Q: What does TASK give for a Ga vacancy near the Al$_2$O$_3$/In$_{0.5}$Ga$_{0.5}$As(001) (As-terminated) interface (2.4 Å deep in In$_{0.5}$Ga$_{0.5}$As, measured from interface 1 (upper As-terminated (001) face of In$_{0.5}$Ga$_{0.5}$As against Al$_2$O$_3$), 4 As neighbours) (remark: one site in one model; shallow levels aren't counted; the defect moves or rebonds away from this site; includes a wider rearrangement of the stack)?
A: The stable charge state at the VBM of In$_{0.5}$Ga$_{0.5}$As is 1 e and the charge state with the lowest formation energy for E$_F$ at the CBM of In$_{0.5}$Ga$_{0.5}$As is -3 e.